Crystal, Symmetry, Method, Modulus of rigidity (Hill average) [GPa], E_VRH [GPa], Highest Γ-point phonon frequency of the simulation cell [cm^-1], Polycrystalline Poisson's ratio ν (Hill average), Aggregate compressional wave velocity VP [km/s], Transverse acoustic velocity vT in polycrystalline form [km/s]
SrMg5Se6, C2/m, PET-OMAD-S+D3(BJ) (machine-learned potential), 40.41, 99.83, 321.0, 0.235, 5.079, 2.988